Q: What does HSE give for a neutral In vacancy (10-fold site) in Zr2In9 (space group P-3) (33-atom cell, In-rich) (remark: doubtful: it includes the strain energy of another functional's geometry)?
A: The defect formation energy is 0.23 eV.

Q: What does r²SCAN give for the (100) face of tetragonal AuCuCs₂Cl₆ (space group I4/mmm) (14.2 Å film)?
A: The theoretical electronic band gap is 0.68 eV.

Task: estimate the HSE12s result for the V_S× defect (site 4 of 4) in hexagonal MoNb₂TaS₈ (space group P6̄m2) (48-atom cell).
Answer: net spin magnetisation per cell 5.903 Bohr magnetons and largest local spin magnetic moment μ_spin 0.586 Bohr magnetons

Q: What does rVV10 give for monoclinic Zr₃Hf₂S₇Se₃ (space group Cm)?
A: The m_h* (harmonic average over directions) is 0.321 m_e.